r2SCAN run on tetragonal CeCm4O10 (space group I4/mmm, tetragonal) finished: unscreened plasma energy of free electrons = 1.85 eV, least unscreened plasma energy over polarisations = 1.05 eV, lowest plasmon = 15.61 eV, sunlight absorbed by an opaque piece = 74 %, daylight through a 10 nm film = 68 %, width of hyperbolic range = 0.00 eV